Computed values

rhombohedral bismuth iron oxide (R3c), Fe-site Se, 1 in every 8 substituted by r²SCAN (remark: doubtful) -> substitution energy 4.71 eV
La5P4Sb (C2/m) by vdW-DF-cx (remark: doubtful: it includes the strain energy of another functional's geometry) -> energy of formation -1.49 eV per atom
strontium tin oxide (SrSnO3) (Cmcm) by r²SCAN -> energy of formation -2.42 eV per atom
Ga3 Gd1 Pd2 (P6/mmm) by HSE -> calculated band gap 0.00 eV